formula & system & method & closest bonding distance of adsorbate H to surface Zr [Å] & largest-magnitude change in Si-H bond length on adsorption (signed) [Å] \\
\hline
SiH4 adsorbed on hydroxylated monoclinic ZrO2(-111), with 2.3 terminal OH, 2.3 bridging OH and 2.3 H2O per nm² & coverage 0.75 per nm², intact & r2SCAN+rVV10 & 2.46 & 0.016 \\